compound; space group; case; functional; remark; result
polar orthorhombic (Pca21) HfO2 with Ce on 12.5% of the cation sites, with the dopants filling adjacent cation planes in turn, normal to the polar phase's b axis; -; stress-free, Hf28Ce4O64 cell; DFT (PBEsol); not checked against measurements; "Hill bulk modulus 215 GPa; Hill shear modulus 102 GPa"
Zn(CF3)⁺(g) → Zn(g) + CF3⁺(g); -; -; ωB97M-V//ωB97X-D3(BJ); not checked against measurements; dissociation energy at 0 K 1.45 eV
gas-phase ion-pair formation e⁻ + ScH(OMe)2 → ScH(OMe)⁺ + OCH3⁻ + e⁻; -; -; ωB97M-V//ωB97X-D3(BJ); not checked against measurements; thermochemical threshold energy at 0 K 9.60 eV
Al(CH3)2Br* dissociation to Al(CH3)Br* + CH3* on Al3Ta(110)-Al; -; -; harmonic transition-state theory on RPBE//rev-vdW-DF2; no saddle was found on the path; "log10 of the forward rate constant in s⁻¹ (200 °C) 13.0; log10 of the forward rate constant in s⁻¹ (300 °C) 13.1; log10 of the forward rate constant in s⁻¹ (400 °C) 13.1; log10 of the backward rate constant in s⁻¹ (300 °C, per site at unit coverages) 12.3; log10 of the reaction probability per collision from the gas (300 °C) -0.2"
a free-standing (100) film of 6 cation layers cut from polar orthorhombic (Pca21) HfO2; -; polar axis c, 1×2 cell, bare, doped with 1 La for Hf and 1 interstitial H per 51 Å² cell, dopants in the second cation layer; r2SCAN+rVV10; "this method missed its lab check; includes a lasting rearrangement of the host; includes a move of the H to the surface; the doped film is only metastable with the dopants in the middle"; segregation energy from the film's middle (negative if favorable) -0.447 eV per La
reduced-density amorphous InGaZnO4 (ρ = 5.53 g cm⁻³); -; "In atom (bonded to 5 O; 3.84 Å from the defect) at an O vacancy (charge +2; the missing O was bonded to 3 In; nearest metals In at 2.3 Å, In at 2.4 Å, In at 3.0 Å, Ga at 3.5 Å and In at 3.6 Å)"; LAK on r2SCAN geometries; "such values missed their lab check, which had only other elements; a learned potential made the glass; includes a lasting rearrangement of the glass"; quadrupole coupling C_Q of ¹¹⁵In 172 MHz
rhombohedral LaAlO3; R-3c; interstitial H, charge +1, atom: Al with 6 O at 1.81 to 2.07 Å, 2.0 Å from the defect; DFT (r2SCAN); -; "Bader charge of Al (ground state) 2.51 e; change in the Bader charge of Al (from the perfect crystal) -0.01 e"
quartz (silicon dioxide); No. 154; substitutional Pt impurity at the Si site (PtSi), lowest-energy configuration for each charge state; DFT (r2SCAN); "the supercell may bias an open shell's anisotropy; not checked against measurements"; "slope of the formation energy with tensile biaxial strain in the (001) plane (charge 0) -74 meV/%; slope of the formation energy with tensile strain under uniaxial stress along [100] (charge 0, minimum over orientations) -42 meV/%; slope of the formation energy with tensile strain under uniaxial stress along [100] (charge 0, maximum over orientations) -11 meV/%"